HSE gives Zn2Rh4TiMg (I-4m2, #119) (remark: doubtful: it includes the strain energy of another functional's geometry) an energy relative to the P4/mmm order with 100% unlike pairs of 15.52 meV/atom.

SevenNet-l3i5 (machine-learned potential) predicts that In2Cu4TiSc (P4/mmm, #123) (P4/mmm order with 33% unlike pairs) has an energy relative to the P4/mmm order with 100% unlike pairs of 133.0 meV/atom.

RPA@PBEsol predicts that Mn4V2GeSi (P4/mmm, #123) (P4/mmm order with 33% unlike pairs) (remark: doubtful: it includes the strain energy of another functional's geometry) has an energy relative to the P4/mmm order with 100% unlike pairs of 134.6 meV/atom.

HSE predicts that AuCuSr4As2 (P4/mmm, #123) (P4/mmm order with 67% unlike pairs) (remark: doubtful: it includes the strain energy of another functional's geometry) has an energy relative to the P4/mmm order with 100% unlike pairs of 84.26 meV/atom.

MACE-MPA-0 (machine-learned potential) gives MgHfRh4Zn2 (P4/mmm) (P4/mmm order with 67% unlike pairs) an energy relative to the P4/mmm order with 100% unlike pairs of -17.66 meV/atom.

r²SCAN gives GaAlCo4Nb2 (P4/mmm, #123) (P4/mmm order with 33% unlike pairs) (remark: doubtful: a missing or small moment may come from starting with too little spin, or none) an energy relative to the P4/mmm order with 100% unlike pairs of 224.3 meV/atom.